Computed values

With LAK on r²SCAN geometries, we obtain for a Zn atom (bonded to 4 O; 3.24 Å from the defect) at interstitial H (charge -1; as H on metal; nearest metals Zn at 1.7 Å, Ga at 1.8 Å, Zn at 2.2 Å, Ga at 2.9 Å and Ga at 3.1 Å) in underdense amorphous InGaZnO4 of density 5.53 g/cm³ (remark: such values missed their lab check; a learned potential made the glass; usually not the lowest form at this charge) a ⁶⁷Zn NQCC (C_Q) of 30.4 MHz.